Q: What does hybrid DFT (HSE06) give for a neutral carbon vacancy (VC) in CoLiCs2C6N6 (Fm-3m) (32-atom supercell, referenced to the pure elements)?
A: The formation energy is 2.83 eV.

Q: What does hybrid DFT (HSE06) give for neutral antisite platinum on the tin sublattice (PtSn) in SnPt6Mg (P4/mmm) (32-atom supercell, referenced to the pure elements) (remark: doubtful: it includes the strain energy of another functional's geometry)?
A: The formation energy is 2.73 eV.

Q: What does MACE-MPA-0 (machine-learned potential) give for a neutral C interstitial in MnCo5Al4 (P4/mmm) (40-atom cell, from the pure elements)?
A: The formation energy is 1.70 eV.

Task: estimate the hybrid DFT (HSE06) result for neutral antisite titanium on the zirconium sublattice (TiZr) (site 3 of 3) in TiZr5N6 (C2/m) (36-atom supercell, referenced to the pure elements) (remark: doubtful: it includes the strain energy of another functional's geometry).
Answer: formation energy 0.47 eV

Q: What does DFT (r2SCAN) give for a neutral Al-on-Au antisite (12-fold site) in Au4Ag3Al (P4/mmm) (32-atom cell, from the pure elements)?
A: The formation energy is -0.08 eV.

Task: estimate the r²SCAN+D3(BJ) result for a neutral Y vacancy (3-fold site) in Y10Ga3As3 (P-62m) (32-atom cell, from the pure elements).
Answer: formation energy 2.62 eV

Task: estimate the DFT-PBEsol result for a neutral germanium vacancy (VGe) (5-fold site) in SnAg4Sr2Ge3 (P-4m2) (30-atom supercell, referenced to the pure elements) (remark: doubtful).
Answer: formation energy 1.30 eV

Task: estimate the r²SCAN+rVV10 result for a neutral C interstitial in TiNi2Si2 (I4/mmm) (25-atom cell, from the pure elements) (remark: doubtful: it includes the strain energy of another functional's geometry).
Answer: formation energy 1.88 eV

Task: estimate the SevenNet-l3i5 (machine-learned potential) result for neutral antisite gallium on the phosphorus sublattice (GaP) (next to 2 Al, 1 Ga and 1 Sc) in Al3Ga2Sc3P8 (Cmm2) (32-atom supercell, referenced to the pure elements).
Answer: formation energy 2.03 eV

Q: What does PET-OMat-S (machine-learned potential) give for a neutral aluminum vacancy (VAl) in Al3Ag4 (R3) (Ag-rich limit, 28-atom supercell)?
A: The formation energy is 0.32 eV.

Task: estimate the HSE06+D3(BJ) result for a neutral Se-on-S antisite in TaW3S2Se6 (P-6m2) (48-atom cell, from the pure elements) (remark: doubtful: it includes the strain energy of another functional's geometry).
Answer: formation energy 0.35 eV

Q: What does AM05 give for neutral interstitial lithium (Li_i) in aluminium sulfide (Al2S3) (R-3) (Al-rich limit, 70-atom supercell) (remark: doubtful: it includes the strain energy of another functional's geometry)?
A: The formation energy is -0.35 eV.

Task: estimate the r²SCAN+D3(BJ)-ATM result for neutral antisite sodium on the indium sublattice (NaIn) (site 2 of 2) in In2Na2GeSe6 (Cc) (44-atom supercell, referenced to the pure elements) (remark: doubtful: it includes the strain energy of another functional's geometry).
Answer: formation energy 2.22 eV

Task: estimate the rev-vdW-DF2 result for neutral antisite palladium on the antimony sublattice (PdSb) (10-fold site) in Pd4Sr3Sb4 (Pmmm) (33-atom supercell, referenced to the pure elements) (remark: doubtful: it includes the strain energy of another functional's geometry).
Answer: formation energy 1.23 eV

Q: What does hybrid DFT (HSE06) give for a neutral bromine vacancy (VBr) (site 2 of 2) in manganese bromide (MnBr2) (P6_3mc) (Br-rich limit, 24-atom supercell) (remark: doubtful: it includes the strain energy of another functional's geometry)?
A: The formation energy is 3.73 eV.

Task: estimate the r²SCAN+D4 result for a neutral Te vacancy (site 1 of 4) in AsTe2 (P21) (36-atom cell, As-rich) (remark: doubtful: it includes the strain energy of another functional's geometry).
Answer: formation energy 1.11 eV

Q: What does r²SCAN+D3(BJ)+SOC give for a neutral Au vacancy (site 3 of 5) in Au12Ag3Ga (P4/mmm) (32-atom cell, from the pure elements) (remark: doubtful: it includes the strain energy of another functional's geometry)?
A: The formation energy is 1.02 eV.

Task: estimate the hybrid DFT (HSE06) result for a neutral Si vacancy (next to 3 Mo, 5 Si and 2 Ta) in Ta2MoGe2Si4 (C2) (27-atom cell, from the pure elements) (remark: doubtful: it includes the strain energy of another functional's geometry).
Answer: formation energy 1.95 eV

Q: What does hybrid DFT (HSE06) give for neutral antisite phosphorus on the selenium sublattice (PSe) (site 1 of 2) in Y8PSe4S3 (R-3m) (32-atom supercell, referenced to the pure elements) (remark: doubtful: it includes the strain energy of another functional's geometry)?
A: The formation energy is 0.21 eV.

Q: What does r²SCAN+SOC give for a neutral native gold interstitial (Au_i) in Au2Sr2Ge3 (P2_1/m) (28-atom supercell, referenced to the pure elements) (remark: doubtful: it includes the strain energy of another functional's geometry)?
A: The formation energy is 0.76 eV.

Q: What does DFT-PBEsol give for a neutral indium vacancy (VIn) (site 1 of 4) in Ga3In4P7 (Cm) (42-atom supercell, referenced to the pure elements)?
A: The formation energy is 3.65 eV.

Task: estimate the DFT (r2SCAN) result for a neutral Mo-on-Al antisite (site 5 of 5) in Mo2NiAl9 (P1) (36-atom cell, from the pure elements).
Answer: formation energy 0.63 eV

Q: What does rMS-RPBEl give for neutral antisite hafnium on the zirconium sublattice (HfZr) in TiZr2HfSi8 (Amm2) (36-atom supercell, referenced to the pure elements) (remark: doubtful: it includes the strain energy of another functional's geometry)?
A: The formation energy is 0.31 eV.

Task: estimate the DFT-PBEsol result for a neutral Pt-on-Rh antisite (next to 3 Ga, 1 Pt and 8 Rh) in Rh6PtGa (C2/m) (32-atom cell, from the pure elements).
Answer: formation energy -0.03 eV

Q: What does TM give for a neutral cadmium vacancy (VCd) (site 4 of 6) in HgCd6Te7 (P1) (28-atom supercell, referenced to the pure elements) (remark: doubtful: it includes the strain energy of another functional's geometry)?
A: The formation energy is 2.42 eV.

Task: estimate the r²SCAN+rVV10 result for a neutral I-on-Te antisite in Sr4GeTeI2 (P2/m) (32-atom cell, from the pure elements).
Answer: formation energy 0.87 eV

Task: estimate the hybrid DFT (HSE06) result for a neutral cadmium vacancy (VCd) (site 3 of 4) in Cd4STe3 (R3m) (32-atom supercell, referenced to the pure elements) (remark: doubtful: it includes the strain energy of another functional's geometry).
Answer: formation energy 3.82 eV

Q: What does rVV10 give for neutral antisite iodine on the bromine sublattice (IBr) (site 2 of 3) in Zr2IBr5 (Amm2) (32-atom supercell, referenced to the pure elements)?
A: The formation energy is 0.52 eV.

Q: What does DFT-PBEsol give for a neutral O vacancy (next to 2 Ti and 1 V) in Ti2VO5 (C2/c) (32-atom cell, from the pure elements) (remark: doubtful: it relaxed to a cell whose proportions differ from the given one's by over 8%)?
A: The formation energy is 5.91 eV.

Q: What does hybrid DFT (HSE06) give for a neutral gallium vacancy (VGa) (site 1 of 3) in AlGa4Au3Ca2 (P-4m2) (30-atom supercell, referenced to the pure elements) (remark: doubtful: it includes the strain energy of another functional's geometry)?
A: The formation energy is 1.10 eV.

Task: estimate the DFT-PBEsol result for a neutral native phosphorus interstitial (P_i) in Na2KP (Pmmn) (32-atom supercell, referenced to the pure elements).
Answer: formation energy 0.39 eV

Q: What does DFT-PBEsol give for a neutral palladium vacancy (VPd) in PdCoAs6 (C2/m) (32-atom supercell, referenced to the pure elements)?
A: The formation energy is 2.24 eV.